Task: estimate the LAK result for ZrWN2 in P-6.
Answer: density of states within about 0.4 eV of the Fermi energy 0.151 states/eV per atom

Q: What does r2SCAN give for hexagonal HfCrAlC in P-6m2?
A: The density of states within about 0.4 eV of the Fermi energy is 0.355 states/eV per atom, the spin polarisation near the Fermi level is 12.73 % and the largest single-site spin moment (m_max) is 1.949 Bohr magnetons.

Q: What does r2SCAN give for Ge substituting for Si (site 3 of 3) in 5H-CaAlSi in P-6m2 (1 in 20)?
A: The density of states within about 0.4 eV of the Fermi energy is 0.317 states/eV per atom.

Task: estimate the rev-vdW-DF2 result for a neutral molybdenum-site vacancy (next to 2 S and 4 Se) in monoclinic NbMo3S3Se5 in Cm (supercell size: 24 atoms).
Answer: density of states within about 0.4 eV of the Fermi energy 0.504 states/eV per atom

Task: estimate the SCAN+rVV10 result for trigonal Li2UN2 in P-3m1.
Answer: density of states within about 0.4 eV of the Fermi energy 0.769 states/eV per atom, spin polarisation near the Fermi level 92.32 % and largest single-site spin moment (m_max) 1.956 Bohr magnetons

Task: estimate the HSE06 result for a neutral oxygen interstitial in tetragonal FeCo3 in I4/mmm (supercell size: 32 atoms).
Answer: density of states within about 0.4 eV of the Fermi energy 0.286 states/eV per atom, spin polarisation near the Fermi level -29.17 % and largest single-site spin moment (m_max) 3.245 Bohr magnetons

Q: What does PBEsol give for tetragonal CrPd2Au in P4/mmm?
A: The density of states within about 0.4 eV of the Fermi energy is 0.909 states/eV per atom, the spin polarisation near the Fermi level is 74.60 % and the largest single-site spin moment (m_max) is 3.163 Bohr magnetons.

Task: estimate the vdW-DF3-opt2 result for cubic Y3InN in Pm-3m.
Answer: density of states within about 0.4 eV of the Fermi energy 0.408 states/eV per atom

Task: estimate the r2SCAN+D3(BJ)-ATM result for Mg substituting for Ir in D019 WIr3 in P63/mmc (1 in 18).
Answer: density of states within about 0.4 eV of the Fermi energy 0.540 states/eV per atom

Task: estimate the LDA result for tetragonal HfZr4Zn3 in P4/mmm.
Answer: density of states within about 0.4 eV of the Fermi energy 0.823 states/eV per atom

Task: estimate the BEEF-vdW result for tetragonal MgCoNi2C in P4/mmm.
Answer: density of states within about 0.4 eV of the Fermi energy 0.631 states/eV per atom

Task: estimate the PBEsol result for rhombohedral BaTiH4 in R-3m.
Answer: density of states within about 0.4 eV of the Fermi energy 0.445 states/eV per atom

Q: What does r2SCAN give for a neutral zirconium-site vacancy (site 2 of 2) in monoclinic Zr2Ta2WC5 in Cm (supercell size: 30 atoms)?
A: The density of states within about 0.4 eV of the Fermi energy is 0.237 states/eV per atom.

Q: What does PBEsol give for lithium replacing nickel (site 3 of 5) in rhombohedral CoPd2Ni5 in R3m (Li doping level: 5%)?
A: The density of states within about 0.4 eV of the Fermi energy is 1.353 states/eV per atom, the spin polarisation near the Fermi level is -64.57 %, the total magnetic moment per cell is 21.69 Bohr magnetons and the largest single-site spin moment (m_max) is 1.829 Bohr magnetons.

Q: What does PBEsol give for tetragonal Au8Ge in I4/mmm?
A: The density of states within about 0.4 eV of the Fermi energy is 0.347 states/eV per atom.

Task: estimate the PBEsol result for MnFe2Si in Fm-3m.
Answer: density of states within about 0.4 eV of the Fermi energy 0.816 states/eV per atom, spin polarisation near the Fermi level 84.54 % and largest single-site spin moment (m_max) 2.342 Bohr magnetons